Simulation summary

Ta₂CoZn (space group C2/m, monoclinic), spin-paired calculation | DFT-r2SCAN | calculated band gap 0.00 eV
CrFeAl₁₀ (space group P312, trigonal) | DFT-r2SCAN | calculated band gap 0.00 eV
LiMnO₂ (space group P2₁/c, monoclinic) | r2SCAN+U | calculated band gap 1.64 eV
Ca₅Bi₆NiO₁₂Cl₆ (space group Pm, monoclinic) | DFT-r2SCAN | calculated band gap 1.75 eV
Ge2SiP4 (space group Pnnm) | r2SCAN+rVV10 | calculated band gap 1.15 eV
ZnSc2CrO6 (space group P-1) | r2SCAN+U | calculated band gap 0.66 eV
Tl₃PbNi₄O₁₄ (space group R3̄m, rhombohedral) | DFT-r2SCAN | calculated band gap 0.00 eV
BaYAuTe3 (space group Cmcm) | an optimally tuned hybrid with spin-orbit coupling | calculated band gap 1.25 eV